DFT results

- methylated amorphous SiO2 (a model of SiOCH), with 2.8 Si-CH3 and 1.4 OH per nm², carrying the product of C-H* + RuO4 → C-(RuO4·H)*, reaction RuO2(OH)(μ-O)* + H2 → RuHO2(μ-O)* + H2O, 1.45 nm² surface unit cell: ωB97M-V//r²SCAN+rVV10 (remark: not checked against measurements; one patch of a glass that a learned potential made; the slab may have a lower form) transition-state energy relative to the adsorbed state 1.57 eV, apparent activation energy relative to the separated reactants 1.49 eV, reaction energy from the separated reactants to the separated products -0.34 eV